Formula  Symmetry  Case  Method  Remark  Defect formation energy [eV]
MoTiSi  Pnma  neutral N interstitial, 24 atoms per supercell, pure elements as reference  r²SCAN  -  -0.10
ordered CdSe0.875Te0.125  Pm  neutral Te-on-Se antisite (site 2 of 5), 32 atoms per supercell, pure elements as reference  HSE06  -  0.39
Pt6MnMg5  Immm  neutral Pt vacancy defect (next to 6 Mg, 2 Mn and 4 Pt), 24 atoms per supercell, pure elements as reference  r²SCAN  -  2.13
ordered CdSe0.625Te0.375  P3m1  neutral Se vacancy defect (site 3 of 5), 48 atoms per supercell, pure elements as reference  r2SCAN+SOC  doubtful: it includes the strain energy of another functional's geometry  3.16
SnAlMg14  P312  neutral Mg vacancy defect (next to 2 Al and 10 Mg), 48 atoms per supercell, pure elements as reference  optB88-vdW  doubtful: it includes the strain energy of another functional's geometry  0.52
Al4NiRh2Ru  Amm2  neutral Ni-on-Rh antisite (site 1 of 2), 32 atoms per supercell, pure elements as reference  TM  doubtful: it includes the strain energy of another functional's geometry  1.22
Ir2La5Sb  Fmmm  neutral La vacancy defect (3-fold site), 32 atoms per supercell, pure elements as reference  PBEsol  -  1.93
α-CuP2O4H4  -  neutral H self-interstitial, 44 atoms per supercell, pure elements as reference  MACE-MPA-0+D3(BJ) (machine-learned potential)  -  -0.33
cadmium ferrite  I41/amd  neutral F interstitial, 28 atoms per supercell, pure elements as reference  r2SCAN+rVV10  -  -0.90
CoYF5  C2/c  neutral Co-on-Y antisite, 28 atoms per supercell, pure elements as reference  r²SCAN  -  9.26
Zr2TaS6  -  neutral S vacancy (next to 2 Ta and 1 Zr) in a sheet, 27-atom cell, from the pure elements  HSE06  doubtful: it includes the strain energy of another functional's geometry  2.36
CoPS  Pmn21  neutral P vacancy, 24-atom cell, from the pure elements  r²SCAN  -  3.32
Mo2TiSe2Te4  P3m1  neutral Te vacancy defect (site 1 of 4), 36 atoms per supercell, pure elements as reference  r2SCAN+rVV10  -  2.90
K2NiF6  Fm-3m  neutral F vacancy, 36-atom cell, from the pure elements  r2SCAN+rVV10  -  2.42
Ga3BNP3  Amm2  neutral B-on-P antisite (next to 2 B), 32 atoms per supercell, pure elements as reference  r2SCAN+rVV10+SOC  doubtful: it includes the strain energy of another functional's geometry  3.40
bismuth triselenide  P-1  neutral Cu interstitial, bismuth-rich, 30 atoms/cell  vdW-DF3-opt2  doubtful: it includes the strain energy of another functional's geometry  0.73
Zn3Cd2MgSe6  P3m1  neutral Zn vacancy defect (site 1 of 3), 36 atoms per supercell, pure elements as reference  PBEsol  -  3.30
Hf8C3N3S2  P-3m1  neutral N vacancy defect (site 2 of 2), 48 atoms per supercell, pure elements as reference  PBEsol  -  3.46
Si8C7Ge  Pmm2  neutral C vacancy (site 5 of 5), 64-atom cell, from the pure elements  HSE06  doubtful: it includes the strain energy of another functional's geometry  4.20
ordered Ge0.75Si0.25  Cmcm  neutral Si-on-Ge antisite (next to 4 Ge), germanium-rich, 32 atoms/cell  PET-OMAD-S (machine-learned potential)  -  -0.04
MnAu5Cu  P4/mmm  neutral Cu-on-Au antisite (11-fold site), 28-atom cell, from the pure elements  PBEsol  -  0.35
MgLiCsS2  C2/m  neutral S vacancy defect (5-fold site), 30 atoms per supercell, pure elements as reference  r²SCAN  -  4.86
AgPdPtMg  Pmmm  neutral Ag vacancy defect, 32 atoms per supercell, pure elements as reference  PBEsol  -  1.57
Al3Cu3NbTa  P4mm  neutral Al-on-Nb antisite, 32 atoms per supercell, pure elements as reference  HSE06  doubtful: it includes the strain energy of another functional's geometry  -0.82
InPt3La2Si4  P-4m2  neutral Pt-on-Si antisite (site 2 of 3), 30 atoms per supercell, pure elements as reference  r²SCAN  -  1.01
GaV5Ge2  C2/c  neutral vanadium vacancy defect (6-fold site), 32 atoms per supercell, pure elements as reference  r²SCAN  -  2.41
Cu4AgF8  C2/m  neutral Cu vacancy defect (site 2 of 2), 26 atoms per supercell, pure elements as reference  r²SCAN  doubtful  0.64
ordered Ga0.2Al0.8P0.8As0.2  Cm  neutral Ga self-interstitial, 30 atoms per supercell, pure elements as reference  HSE06  doubtful: it includes the strain energy of another functional's geometry  3.95
PdSrTe  P-6m2  neutral Te vacancy defect (site 2 of 2), 36 atoms per supercell, pure elements as reference  optB88-vdW  doubtful: it includes the strain energy of another functional's geometry  2.40
W3NbSe4Te4  Pm  neutral Te vacancy defect (site 2 of 4), 24 atoms per supercell, pure elements as reference  PET-MAD-S 1.6 (machine-learned potential)  doubtful: it includes the strain energy of another functional's geometry  2.62
Ca4RhPd3  P4/mmm  neutral Pd vacancy (site 1 of 3), 32-atom cell, from the pure elements  OFR2  doubtful: it includes the strain energy of another functional's geometry  0.78
Sb3Te2S  P-3m1  neutral Sb vacancy defect (site 2 of 3), 48 atoms per supercell, pure elements as reference  r2SCAN+D4  doubtful  1.39